With ωB97M-V//ωB97X-D3(BJ), we obtain for the gas-phase dissociative electron attachment e⁻ + BEtCl2 → BEtCl⁻ + Cl (remark: not checked against measurements) a thermochemical threshold at 0 K of 4.55 eV.
With PBE0-D3(BJ)//ωB97X-D3(BJ), we obtain for the gas-phase ion-pair formation e⁻ + NCl → N⁺ + Cl⁻ + e⁻ (remark: not checked against measurements) a thermochemical threshold at 0 K of 14.18 eV.
Calculations on the gas-phase dissociative ionization e⁻ + AlMe2(CF3) → AlMe2 + CF3⁺ + 2 e⁻ with ωB97M-V//ωB97X-D3(BJ) (remark: not checked against measurements) yield a thermochemical threshold at 0 K of 12.61 eV.
Calculations on the gas-phase ion-pair dissociation e⁻ + XeF4 → XeF3⁺ + F⁻ + e⁻ with B2GP-PLYP-D3(BJ)//ωB97X-D3(BJ) (remark: not checked against measurements) yield a thermochemical threshold at 0 K of 9.73 eV.
With ωB97M-V//ωB97X-D3(BJ), we obtain for the gas-phase dissociative electron attachment e⁻ + ZrCl(OH)2 → ZrCl(OH)⁻ + OH (remark: not checked against measurements) a thermochemical threshold at 0 K of 4.63 eV.
Calculations on the gas-phase dissociative electron attachment e⁻ + CuCl(PMe3) → Cu(PMe3) + Cl⁻ with PBE0-D3(BJ)//ωB97X-D3(BJ) (remark: not checked against measurements) yield a thermochemical threshold at 0 K of 1.57 eV.
With ωB97M-V//ωB97X-D3(BJ), we obtain for electron-impact cracking of NbO2(OH) gas to NbO2⁺ + OH + 2e⁻ (remark: not checked against measurements) a thermochemical threshold at 0 K of 12.76 eV.
Calculations on the gas-phase dissociative electron attachment e⁻ + CH2FCH=CH2 → CHFCHCH2 + H⁻ (parent molecule: 3-fluoropropene) with r²SCAN-D4//ωB97X-D3(BJ) (remark: not checked against measurements) yield a thermochemical threshold at 0 K of 2.55 eV.
With CCSD(T)//ωB97X-D3(BJ), we obtain for the gas-phase ion-pair formation e⁻ + HNCO → CO⁺ + NH⁻ + e⁻ (parent molecule: isocyanic acid) (remark: not checked against measurements) a thermochemical threshold at 0 K of 17.32 eV.
With r²SCAN-D4//ωB97X-D3(BJ), we obtain for the gas-phase ion-pair formation e⁻ + GeMe(NMe2) → GeMe⁺ + NMe2⁻ + e⁻ (remark: not checked against measurements) a thermochemical threshold at 0 K of 9.85 eV.
Calculations on gas-phase negative ion formation via e⁻ + MoOCl3 → MoOCl2 + Cl⁻ with B2GP-PLYP-D3(BJ)//ωB97X-D3(BJ) (remark: not checked against measurements) yield a thermochemical threshold at 0 K of -0.06 eV.
Calculations on the gas-phase ion-pair formation e⁻ + PH(tBu) → P(tBu)⁺ (rearranged) + H⁻ + e⁻ with r²SCAN-D4//ωB97X-D3(BJ) (remark: not checked against measurements) yield a thermochemical threshold at 0 K of 9.50 eV.
Calculations on the gas-phase dissociative electron attachment e⁻ + ScCl2(NHMe) → ScCl(NHMe)⁻ + Cl with PBE0-D3(BJ)//ωB97X-D3(BJ) (remark: not checked against measurements) yield a thermochemical threshold at 0 K of 4.44 eV.
Calculations on the gas-phase dissociative ionization e⁻ + MeCp → C6H6 (SMILES CC1=CC=C[C]1) + H⁺ + 2 e⁻ (parent molecule: methylcyclopentadienyl radical) with ωB97M-V//ωB97X-D3(BJ) (remark: not checked against measurements) yield a thermochemical threshold at 0 K of 18.34 eV.
Calculations on the gas-phase dissociative electron attachment e⁻ + CF3CH2I → CH2ICF2 + F⁻ (parent molecule: 1,1,1-trifluoro-2-iodoethane) with PBE0-D3(BJ)//ωB97X-D3(BJ) (remark: not checked against measurements) yield a thermochemical threshold at 0 K of 1.77 eV.
Calculations on electron attachment to an isolated SnH3(CF3) molecule with dissociation into neutral SnH3 and the CF3⁻ anion with ωB97M-V//ωB97X-D3(BJ) (remark: not checked against measurements) yield a thermochemical threshold at 0 K of 1.06 eV.
With B2GP-PLYP-D3(BJ)//ωB97X-D3(BJ), we obtain for WSF3⁺ formation from gas-phase WSF4 (e⁻ + WSF4 → WSF3⁺ + F + 2e⁻) (remark: not checked against measurements) a thermochemical threshold at 0 K of 13.31 eV.
With r²SCAN-D4//ωB97X-D3(BJ), we obtain for the gas-phase electron-impact dissociative ionization AsOCl3 + e⁻ → Cl⁺ + AsOCl2 + 2e⁻ (remark: not checked against measurements) a thermochemical threshold at 0 K of 15.77 eV.
Calculations on the gas-phase ion-pair formation e⁻ + InMe2(SH) → InMe(SH)⁺ + CH3⁻ + e⁻ with B2GP-PLYP-D3(BJ)//ωB97X-D3(BJ) (remark: not checked against measurements) yield a thermochemical threshold at 0 K of 9.15 eV.
With PBE0-D3(BJ)//ωB97X-D3(BJ), we obtain for the gas-phase dissociative electron attachment e⁻ + SiH(vinyl) → Si(vinyl) + H⁻ (remark: not checked against measurements) a thermochemical threshold at 0 K of 2.45 eV.
Calculations on the gas-phase dissociative ionization e⁻ + Mo(C4H6)(CO)3 → Mo(C4H6)(CO)2⁺ + CO + 2 e⁻ (ligand: butadiene) with PBE0-D3(BJ)//ωB97X-D3(BJ) (remark: not checked against measurements; a ground state's spin is unsure) yield a thermochemical threshold at 0 K of 9.11 eV.
Calculations on the gas-phase dissociative electron attachment e⁻ + Si(OMe)2(OEt) → Si(OMe)(OEt) + OCH3⁻ with r²SCAN-D4//ωB97X-D3(BJ) (remark: not checked against measurements) yield a thermochemical threshold at 0 K of 1.51 eV.
Calculations on the O-loss channel forming MoF4⁻ in DEA to gaseous MoOF4 with CCSD(T)//ωB97X-D3(BJ) (remark: not checked against measurements; a large triples correction) yield a thermochemical threshold at 0 K of 3.47 eV.
Calculations on the gas-phase dissociative ionization e⁻ + TiCl4(CO) → TiCl3(CO) + Cl⁺ + 2 e⁻ with ωB97M-V//ωB97X-D3(BJ) (remark: not checked against measurements) yield a thermochemical threshold at 0 K of 16.11 eV.
With PBE0-D3(BJ)//ωB97X-D3(BJ), we obtain for the gas-phase ion-pair formation e⁻ + MgCpH → MgCp⁺ + H⁻ + e⁻ (remark: not checked against measurements) a thermochemical threshold at 0 K of 8.89 eV.
Calculations on the process e⁻ + Rh(NH2) → Rh⁻ + NH2 (DEA, gas phase) with r²SCAN-D4//ωB97X-D3(BJ) (remark: not checked against measurements; an atom's spin-orbit lowering may be too small) yield a thermochemical threshold at 0 K of 1.56 eV.
Calculations on the gas-phase electron-impact dissociative ionization GeCl3(NC4H8) + e⁻ → Cl⁺ + GeCl2(NC4H8) + 2e⁻ (ligand: pyrrolidino) with PBE0-D3(BJ)//ωB97X-D3(BJ) (remark: not checked against measurements) yield a thermochemical threshold at 0 K of 16.69 eV.
Calculations on F⁻ formation from gas-phase GaF by electron attachment with loss of atomic Ga with ωB97M-V//ωB97X-D3(BJ) (remark: not checked against measurements) yield a thermochemical threshold at 0 K of 2.63 eV.
Calculations on H⁻ formation from gas-phase RhH by electron attachment with loss of atomic Rh with CCSD(T)//ωB97X-D3(BJ) (remark: not checked against measurements; a ground state's spin is unsure; an atom's spin-orbit lowering may be too small) yield a thermochemical threshold at 0 K of 2.16 eV.
Calculations on the Br-loss channel forming Mg(NH2)⁻ in DEA to gaseous MgBr(NH2) with ωB97M-V//ωB97X-D3(BJ) (remark: not checked against measurements) yield a thermochemical threshold at 0 K of 3.17 eV.
Calculations on the gas-phase dissociative ionization e⁻ + Si(OMe)2(OiPr) → Si(OMe)(OiPr)⁺ + OCH3 + 2 e⁻ with r²SCAN-D4//ωB97X-D3(BJ) (remark: not checked against measurements) yield a thermochemical threshold at 0 K of 10.93 eV.
With PBE0-D3(BJ)//ωB97X-D3(BJ), we obtain for the gas-phase dissociative ionization e⁻ + GeMe3(NHMe) → GeMe2(NHMe) + CH3⁺ + 2 e⁻ (remark: not checked against measurements) a thermochemical threshold at 0 K of 13.18 eV.